Computed values

Sc₆C₂O₂N (space group C2/m) | r²SCAN | crystal density 3.93 g/cm3 | decomposition energy ΔE_d (compound minus competing phases) 50 meV atom⁻¹ | atomisation energy per atom 6.45 eV atom⁻¹
Na7LuSeS (space group P3m1) | r²SCAN | crystal density 2.23 g/cm3 | decomposition energy ΔE_d (compound minus competing phases) 50 meV atom⁻¹ | atomisation energy per atom 2.49 eV atom⁻¹ | density of states at the Fermi level 0.32 per eV per atom
sodium niobium nitride (Na₂NbN₂) (space group R3̄m) | r2SCAN+rVV10 | crystal density 3.67 g/cm3 | atomisation energy per atom 4.49 eV atom⁻¹ | density of states at the Fermi level 0.274 per eV per atom
Y₂AsN₃ (space group Cm) | r²SCAN | crystal density 5.69 g/cm3 | decomposition energy ΔE_d (compound minus competing phases) 204 meV atom⁻¹ | atomisation energy per atom 5.35 eV atom⁻¹